Calculated properties

Within rev-vdW-DF2, I8Nb3 (R-3m, no. 166) (remark: open d shells are described poorly without a U; on a k-mesh that can miss the band edges) is found to have a calculated E_gap of 0.08 eV.
calcium and silicon co-doped AlN, hexagonal BN-like polymorph with planarity enforced, 12.5% and 12.5% of cation sites respectively (relaxed lattice parameters and positions (zero stress), one Al36Ca6Si6N48 SQS, no configurational averaging) was studied in r2SCAN (remark: the same calculation in HSE06 missed its lab check), where its calculated E_gap (counting any defect levels) equals 2.80 eV.
Within HSE06 on r²SCAN+rVV10 geometries, tetragonal ZrO2 (P42/nmc) (polar-phase (011) in-plane lattice, ε∥ = +3%, this phase in its lowest-energy epitaxial orientation) (remark: not checked against measurements; the tetragonal cell is distorted, and is tetragonal only on average) is found to have a calculated E_gap of 5.45 eV.
Within HSE06 on r²SCAN+rVV10 geometries, wurtzite AlN with Zn on 4.17% of the cation sites and Hf on 4.17% of the cation sites (stress-free, one quasi-random Al44Zn2Hf2N48 cell, uniform polarization reversal through the layered hexagonal structure) is found to have a calculated E_gap (at the transition state) of 4.27 eV.
wurtzite AlN alloyed with Sc at 33.3% of cation sites, where Sc-containing and Sc-free basal cation planes alternate (σ = 0, Al32Sc16N48 supercell) was studied in r²SCAN+rVV10 (remark: the same calculation in HSE06 missed its lab check), where its calculated E_gap (counting any defect levels) equals 3.85 eV.
Within HSE06 on r²SCAN+rVV10 geometries, w-GaN:Sc with Sc at 41.7% of cation sites (-2% biaxially strained (0001) film, disorder represented by a single Ga28Sc20N48 SQS, concerted polarization flip through the flat-layered hexagonal structure) is found to have a calculated E_gap (at the transition state) of 3.30 eV.
polar orthorhombic (Pca21) HfO2 with Al on 6.25% of the cation sites and compensating vacancies on 1.56% of the O sites ((111) film at -1% biaxial strain, one quasi-random Hf30Al2O63 cell, uniform polarization reversal with the polar and spacer layers swapping roles) was studied in HSE06 on r²SCAN+rVV10 geometries (remark: another path to the same state is lower), where its calculated E_gap (at the transition state) equals 5.50 eV.
Within LDA, P21/c monoclinic HfO2 with 6.25% La and 6.25% Sc cation-site substitution and 3.12% compensating O-site vacancies (relaxed lattice parameters and positions (zero stress), one Hf28La2Sc2O62 SQS, no configurational averaging) (remark: not checked against measurements) is found to have a calculated E_gap (counting any defect levels) of 3.90 eV.
Bi-doped polar orthorhombic Hf0.5Zr0.5O2 (Pca2₁) with Bi on 12.5% of cation sites and charge-compensating vacancies on 3.12% of O sites (unstressed, one Hf14Zr14Bi4O62 SQS, uniform polarization inversion, SA-type oxygen displacement across the cation planes, Pbcm structure on the path) was studied in HSE06 on r²SCAN+rVV10 geometries, where its calculated E_gap (at the transition state) equals 3.58 eV.
Ga0.75Sc0.25N in the flat-layer P6_3/mmc-type hexagonal structure (planarity imposed), 2.08% of cation sites occupied by La (relaxed lattice parameters and positions (zero stress), one Ga35Sc12LaN48 SQS, no configurational averaging) was studied in HSE06 on r²SCAN+rVV10 geometries (remark: this method missed its lab check), where its calculated E_gap (counting any defect levels) equals 2.63 eV.
Within HSE06 on r²SCAN+rVV10 geometries, wurtzite Al0.67Sc0.33N with B on 8.33% of the cation sites (stress-free, one quasi-random Al28Sc16B4N48 cell, uniform polarization reversal through the layered hexagonal structure) is found to have a calculated E_gap (at the transition state) of 2.81 eV.
tetragonal (P42/nmc) HfO2:Sc with Sc at a cation-site fraction of 6.25% and compensating V_O at an O-site fraction of 1.56% (film constrained in plane to the (001) net of the polar phase, biaxially strained by 0%, own lowest-energy orientation, alloy modeled by one Hf30Sc2O63 SQS) was studied in HSE06 on r²SCAN+rVV10 geometries (remark: not checked against measurements; the tetragonal cell is distorted, and is tetragonal only on average), where its calculated E_gap (counting any defect levels) equals 5.68 eV.